DFT results

Calculations on rhombohedral Au1 P1 Si1 (space group No. 160) (carriers: holes) with HSE06 without spin-orbit coupling, at 300 K yield a hole density-of-states effective mass (HSE06, no SOC) of 3.37 mₑ.
With HSE06 without spin-orbit coupling, at 300 K, we obtain for tetragonal O1 Te1 Zr1 (space group No. 129) (carriers: holes) a hole density-of-states effective mass (HSE06, no SOC) of 2.63 mₑ.